With r2SCAN, we obtain for intermetallic Mg₂Pt₃Al₉ (Cmcm, No. 63) a volume of 16.3 Å³/atom.